DFT results

formula	space group	system	theory	net moment [μB/atom]
CuFeRe2	Pmm2	-	DFT-PBEsol	0.35
InPt4Gd	F-43m	biaxial ε_∥ = +1.5%, (001) plane	DFT-PBEsol	1.16
VSnGe2	P-4m2	-	vdW-DF-cx	0.24
Ni9PtFe2	P4/mmm	+1% strain applied along the [100] axis	DFT-PBE	0.97
potassium trifluorocobaltate(II)	P4/mmm	-2% strain applied along the [100] axis	HSEsol	0.00
Pb2FeMnY2	P-4m2	-	DFT-r2SCAN	1.09
Co8Ta3Al	P3m1	-	DFT-PBE	0.07
Fe2BiLaO6	R3	biaxial ε_∥ = -1%, (0001) plane	DFT (LDA)	0.00
WVN2	P3m1	-	DFT-PBEsol	0.13
Co2LaCeSi2	P4mm	-	DFT (LDA)	0.00
CuMgO2	Pm	-	DFT-PBE	0.17
V2WHfO8	Cmmm	FM spin arrangement	DFT-HSE06	0.33